barium strontium titanium oxide BaSr₂Ti₃O₉ (P3̄m1) by mBJ -> effective mass of electrons 0.78 m_0
lead magnesium zinc telluride PbMgZn₂Te₄ (P3m1) by r²SCAN+D3(BJ) -> effective mass of electrons 0.70 m_0
MgCu2F12 (P-4m2), at 1 GPa by r²SCAN+rVV10 (remark: doubtful) -> effective mass of electrons 0.76 m_0
C5 N4 (R3c), +4.5% shear strain between [1-100] and [11-20] by SCAN+rVV10 (remark: doubtful: the result may owe much to the strain of another method's geometry) -> effective mass of electrons 2.49 m_0
magnesium zinc tin oxide MgZnSn₂O₆ (R3) by LDA -> effective mass of electrons 0.23 m_0
cubic perovskite KNbO₃, at 8 GPa by PBEsol -> effective mass of electrons 0.37 m_0
Mg1 Se2 Te4 Zn5 (P3m1), +2.4% biaxial strain in the (0001) plane, other dimensions held by PBEsol -> effective mass of electrons 0.10 m_0
rubidium zinc tin telluride Rb₂ZnSnTe₄ (I4̄2m), -1.5% uniaxial strain along [001] by GLLB-SC -> effective mass of electrons 0.35 m_0